{"compound": "the reaction CH2CHCHCH2* + O* → CH2CHCHCH* + OH* on Ru(10-11)", "method": "rev-vdW-DF2", "remark": "not checked against measurements", "ΔE_rxn (species adsorbed separately) [eV]": 0.25}
{"compound": "alpha-gallium oxide", "space_group": "R-3c", "system": "silicon-on-gallium substitution", "measured": "Ga2O3 (β, C2/m): defect level below the conduction band 28 meV, or 0.028 eV (for Si, shallow donor, neutral state of negative-U donor; Si assignment proposed, EPR temperature dependence), defect level below the conduction band 28.5 meV (single crystal, for Si, donor, donor density 1.43e17 cm-3, CZ bulk, temperature-dependent Hall effect)", "method": "HSE06 + a hydrogenic model with r2SCAN's band mass", "remark": "the host's gap may be too narrow; this method missed its lab check", "donor level (+/0) above E_v [eV]": 4.62, "donor level (+/0) below E_c [eV]": 0.02}